Calculated properties

When the band of the umbrella of SiH3 bonded to O (mixed with the Si-O stretch of O bonded to Hf and Si; one mode per cell) at the reacting site after the step Hf-O-H* + SiH3(NiPr2) → Hf-O-SiH3* + HNiPr2 (earlier: HfCl4 binds at O-H and loses Cl as HCl, then H2O replaces the grafted group's Cl with OH, releasing HCl (three times)) on (101)-oriented alpha-cristobalite SiO₂ with 4.9 Q3 Si-OH surface sites per nm² (in-plane cell area of 1.6 nm²) is calculated with PBEsol (remark: such values missed their lab check in r2SCAN+rVV10; the product may have lower forms), the harmonic frequency is 925 cm-1.